Computed values

- Hf(N(CH3)2)2 adsorbed on Si-terminated HfSi(210) (axes b < c < a): r2SCAN+rVV10//rev-vdW-DF2 (remark: the same calculation in rev-vdW-DF2 missed its lab check) formation energy (against Hf(s), CH4(g), NH3(g) and H2(g)) 1.63 eV
- bare Si0.5Ge0.5(100), with buckled dimers (p(2×2)), etch step (*Ge)2(*SiBr)GeBr → (*Ge)2GeBr2 + *Si (Br moving from its neighbour; once the site has reacted with 1 Br2), 1.22 nm² cell: r2SCAN+rVV10 (remark: this method missed its lab check on barriers; a higher saddle may lie on the way; one random arrangement of the alloy; other bonds change too; the product isn't quite the equation's; the saddle covers only a later part of the step; the saddle covers only part of the step) reverse barrier 0.18 eV
- dissociation of adsorbed CH3OH into adsorbed CH2OH and H on Rh(211): RPBE//rev-vdW-DF2 (remark: not checked against measurements) reaction energy (each species adsorbed separately) -0.16 eV
- CH3CH2CH3(ads) → CH3CH2CH2(ads) + H(ads) on hexagonal MoSi2(10-11) (Si termination): rev-vdW-DF2 (remark: not checked against measurements) reaction energy (each species adsorbed separately) -0.28 eV
- ZrO2 (Pca2₁) doped with Ti at 6.25% of the cation sublattice, (111) film at +3% biaxial strain, one quasi-random Zr30Ti2O64 cell: LDA (remark: not checked against measurements) mean static permittivity (at fixed strain) 35.5, static permittivity normal to the film (at fixed strain) 37.3, mean optical permittivity 5.58, static permittivity along the long axis a (at fixed strain) 24.3, static permittivity along b (at fixed strain) 37.5, static permittivity along the polar axis c (at fixed strain) 44.6
- α-cristobalite SiO2(101) with 4.9 single silanols per nm², reaction O-BCl2* + NH3 → O-BCl(NH2)* + HCl (co-reactant's ligand exchange; following O-H* + BCl3 → O-BCl2* + HCl; the grafted B is bonded to one O of the surface), 1.63 nm² cell: ωB97M-V//r2SCAN+rVV10 with a CCSD(T) cluster correction (remark: not checked against measurements; other bonds change too) reaction energy (from the separated reactants to the separated products) -0.37 eV
- reaction AlH(CH3)2* → Al(CH3)2* + H* on Al-terminated θ-CuAl2(001) precovered with 2.2 acac per nm², 1.83 nm² cell, acac: acetylacetonate: rev-vdW-DF2 (remark: the layer has a lower arrangement that the search missed; the surface itself rearranges; counts from the reactant's rearranged layer) Al-H distance in the transition state (breaking bond) 2.35 Å, magnitude of the transition state's imaginary frequency (rigid slab) 513 cm-1, zero-point correction to the forward barrier -0.06 eV
- hydroxylated α-Al2O3(0001) slab bearing 15.3 bridging OH per square nanometer of surface, band of the O-H stretch of OH bonded to two Al (the higher in wavenumber of 2 such; 3 modes per cell) at the reacting site after the step O-H* + O-HfCl3* → (O)2HfCl2* + HCl (earlier: HfCl4 binds at O-H and loses Cl as HCl), 1.4 nm² cell: r2SCAN+rVV10 (remark: such values missed their lab check in r2SCAN+rVV10; the product may have lower forms) harmonic wavenumber of the band's lowest mode 3824 cm-1, harmonic wavenumber of the band's highest mode 3862 cm-1
- gaseous RuCl(OH), name: chloro(hydroxo)ruthenium: ωB97M-V//ωB97X-D3(BJ) Ru 4d share of the extra electron's orbital in the relaxed anion 49 %, Ru 5s share of the extra electron's orbital in the relaxed anion 45 %, root-mean-square radius of the extra electron's orbital in the relaxed anion 1.7 Å
- aqueous cleavage of the Ge-Ge bond of Ge(GeH3)(OH)2-GeH3 (a cluster model of germanium) by HF with acetic acid, 3 further explicit waters, etchant at 1 mol/L, its parts already together, associative path: LC-ωPBE-D3(BJ)/SMD//B3LYP-D4 (remark: this method missed its lab check) Gibbs energy of the reactant complex relative to the separated reactants (25 °C) 11.1 kJ/mol, Gibbs energy of the first transition state relative to the separated reactants (Ge-F forms and 2 H transfers, 25 °C) 51.8 kJ/mol, Gibbs energy of the first intermediate relative to the separated reactants (adduct, 25 °C) 12.3 kJ/mol, Gibbs energy of the second transition state relative to the separated reactants (Ge-Ge breaks and H transfer, 25 °C) 143.1 kJ/mol, Gibbs energy of the second intermediate relative to the separated reactants (with the bond broken and a new group on the center, 25 °C) 136.5 kJ/mol, Gibbs energy of the third transition state relative to the separated reactants (2 H transfers, 25 °C) 136.2 kJ/mol
- amorphous TiO2 with 4.1 OH per nm², reaction O-H* + Hf(MeCp)2Me(OMe) → O-Hf(MeCp)2(OMe)* + CH4 (Hf(MeCp)2Me(OMe) = methoxo(methyl)bis(methylcyclopentadienyl)hafnium), 1.46 nm² cell: r2SCAN+rVV10 (remark: one patch of a glass that a learned potential made) Bader charge of the reacting H atom at the transition state 0.54 e, Bader charge of the reacting Hf atom at the transition state 2.30 e, Bader charge of the reacting C atom at the transition state -0.46 e
- amorphous 1:3:2 indium-gallium-zinc oxide, O atom (bonded to 1 In, 1 Ga and 1 Zn; 2.97 Å from the defect) at an O vacancy holding one H (charge -1; as H on metal; the missing O was bonded to 2 In and 1 Ga; nearest metals In at 1.4 Å, In at 1.8 Å, Ga at 2.3 Å, Zn at 3.4 Å and Zn at 3.4 Å): r²SCAN (remark: such values missed their lab check; a learned potential made the glass; metals trap two of the electrons, and in HSE06 such forms are almost never as stable as charge +1) quadrupole coupling C_Q of ¹⁷O 4.45 MHz, field-gradient asymmetry η 0.67